We ran DFT (PBEsol) on ordered Zn<sub>0.25</sub>Hg<sub>0.75</sub>S (No. 38) and found that its highest Γ-point phonon frequency of the simulation cell is 310.5 cm^-1 and its ΔE<sub>mix</sub> vs. P42/mnm ZnS and P42/mnm HgS is 21.12 meV/atom. We ran DFT (PBEsol) on stannite-type SnHgCu<sub>2</sub>Se<sub>4</sub> and found that its highest Γ-point phonon frequency of the simulation cell is 224.3 cm^-1. When GeSSe (No. 65) is calculated with r2SCAN+D3(BJ), the highest Γ-point phonon frequency of the simulation cell is 431.5 cm^-1. When Ga<sub>2</sub>Te<sub>4</sub>S (No. 12) is calculated with SevenNet-0+D3(BJ) (machine-learned potential), the highest Γ-point phonon frequency of the simulation cell is 233.7 cm^-1. When alpha-tungsten trioxide (No. 130) (+2% biaxial (001) strain at constant perpendicular cell length) is calculated with hybrid DFT (HSE06), the highest Γ-point phonon frequency of the simulation cell is 1077 cm^-1, the E(ε) − E(0) is 11.31 meV/atom and the half-trace of the in-plane stress tensor (compression negative) is 8.181 GPa. We ran DFT (LDA) on Al<sub>2</sub>AuAgS<sub>4</sub> (No. 82) and found that its highest Γ-point phonon frequency of the simulation cell is 448.7 cm^-1 and its hole effective mass m<sub>h</sub>* harmonically averaged over directions is 0.601 m_0. We ran DFT (LDA) on zinc selenide (ZnSe) (No. 180) and found that its highest Γ-point phonon frequency of the simulation cell is 267.7 cm^-1. We ran HSE06+D3(BJ) on GeGaSbS (No. 156) and found that its highest Γ-point phonon frequency of the simulation cell is 314.7 cm^-1.